At the AM05 level, the (100) InGaAs2 surface [No. 115] (6.2 Å thick) shows a calculated smallest direct gap of 0.825 eV. As measured, Ga0.5In0.5As (alloy, F-43m) has a band gap of 0.72 eV (polycrystal, 300 K, direct, n = 5e16 to 2.5e18 cm-3, photoconductivity).